DFT results

According to the study of a defect (r2SCAN, against HSE06's band edges, with one trapped carrier's self-interaction removed), a silicon interstitial defect (Siᵢ) in rutile titanium dioxide (P4₂/mnm, no. 136) has a ΔH_f of the defect at E_F = E_VBM + E_g/2 in its most favorable growth limit of -3.76 eV.

According to r2SCAN meta-GGA, trigonal B₁₈CdW₅ (P3m1, no. 156) has a density of 8.88 g/cc, a formation energy with respect to competing phases of 203 meV/atom, a crystal binding energy relative to isolated atoms of 6.40 eV/atom and a density of states at the Fermi level of 0.20 per eV per atom.

At the r2SCAN meta-GGA level, Pb2Zr3O8 (C2/m) shows a bulk modulus B_0 of 70 GPa.

At the r2SCAN+rVV10 level, monoclinic CaFeO₆Te (C2, no. 5) shows a bulk modulus B_0 of 112 GPa.

According to r2SCAN meta-GGA, HfNb4C4 (I4/m) has a formation enthalpy of -0.7 eV/atom.

According to r2SCAN+rVV10, trigonal In₂MoO₆ (P321, no. 150) has a total magnetic moment per atom of 0.0 μ_B/atom.

At the r2SCAN+rVV10 level, trigonal InRbSb (P3̄m1, no. 164) shows a bulk modulus B_0 of 11 GPa.

At the the study of adsorption in HSE06 (starting from r2SCAN's structures) level, CGaTi₂ MAX phase (101̄0) (P6₃/mmc, no. 194) shows a H adsorption energy (HSE06) of -0.793 eV.

At the r2SCAN+U level, triclinic MoO₆Zr₂ (P1̄, no. 2) shows a density of 6.08 g/cc and a formation energy with respect to competing phases of 74 meV/atom.

At the r2SCAN meta-GGA level, tetragonal CdMnPd₂ (I4/mmm, no. 139) shows a shear modulus of 51 GPa and a Young's modulus E of 136 GPa.

At the r2SCAN+rVV10 level, monoclinic SeTeW (1 0 0) (C2/m, no. 12) shows a work function of 4.8 eV.

According to r2SCANh, monoclinic O₄₈Pb₁₆Sb₈ScTm₇ (C2, no. 5) (remark: 4f levels left out) has a bandgap calculated with spin–orbit coupling (SOC) of 3.73 eV.

At the r2SCAN meta-GGA level, tetragonal GaLaPd₂Si (1 0 3) (P4/nmm, no. 129) shows a surface energy of 1.2 J m⁻².

At the r2SCAN meta-GGA level, Mg4Al6O12Se (I-43m) shows a calculated energy gap of 4.4 eV.

According to HSE06 hybrid DFT, hexagonal GaN₂Y₃ (P6₃/mmc, no. 194) has a calculated energy gap of 0.0 eV.

According to r2SCAN meta-GGA, Hf3TaO (Pm-3m) has a mean atomic volume of 17 Å³ per atom.

According to HSEsol, petedunnite (CaZnSi2O6) (C2/c) has a calculated energy gap of 6.2 eV.

According to r2SCAN meta-GGA, P in dilute solid solution in monoclinic C₂Nb₅ (C2/c, no. 15) has a ΔH_sol(P on C site) of -1.35 eV, a solution energy of P on the C site at saturation of 1.56 eV and a change in supercell volume on replacing one carbon atom with phosphorus of 10.7 Å^3.

According to r2SCAN+rVV10, Ag16AuSn7Se16S8 (Pm) has a total magnetic moment per atom of 0.0 μ_B/atom.

According to r2SCAN+rVV10, BiCuPtS3 (P212121) has a formation enthalpy of -0.5 eV/atom.

According to the study of a defect in HSE06 (with r2SCAN+rVV10's lattice and size correction), a hydrogen interstitial defect (Hᵢ) in monoclinic Ag₂GeHgSe₃Te (Cm, no. 8) has a HSE06 ΔE_form(H_i, q = +1) at the top of the valence band with the chemical potential taken from H₂ gas of 0.85 eV.

At the r2SCAN+rVV10 level, Sn4P3 (R-3m) shows a bulk modulus B_0 of 60 GPa.

According to r2SCAN meta-GGA, monoclinic Cu₈In₇S₈Se₈V (2 2 1̄) (C2, no. 5) has a surface energy of 0.5 J m⁻².

At the r2SCAN+rVV10 level, Ba2La2Se5 (Cmce) shows a density of 5.79 g/cc, a formation energy with respect to competing phases of 6 meV/atom and a crystal binding energy relative to isolated atoms of 5.32 eV/atom.

According to r2SCAN meta-GGA, trigonal NO₄₈Ru₁₆ (P321, no. 150) (no spin) has a mean atomic volume of 11 Å³ per atom.

According to r2SCAN meta-GGA, trigonal Sn₂Te₃Tl (P3̄m1, no. 164) has a total magnetic moment per atom of 0.0 μ_B/atom.

According to r2SCAN meta-GGA, monoclinic As₂O₉Zn₄ (P2₁/c, no. 14) has a shear modulus of 40 GPa and a Young's modulus E of 107 GPa.

According to r2SCAN meta-GGA, tetragonal Ga₂MgTe₄ (I4̄, no. 82) has a shear modulus of 17 GPa and a Young's modulus E of 42 GPa.

According to r2SCAN+rVV10, tetragonal Cd₁₂PdTe₁₆Zn₃ (I4̄2m, no. 121) has a mean atomic volume of 33 Å³ per atom.

According to r2SCAN meta-GGA, monoclinic Cu₆Sn₅ (1 0 0) has a work function of 4.5 eV.

At the DD-RSH-CAM with spin-orbit coupling level, cubic O₈SnZr₃ (P4̄3m, no. 215) shows a calculated energy gap of 6.7 eV.

According to r2SCAN meta-GGA, the (11-1) surface of K2Nb3F9 (C2/m) has a surface energy of 0.2 J m⁻².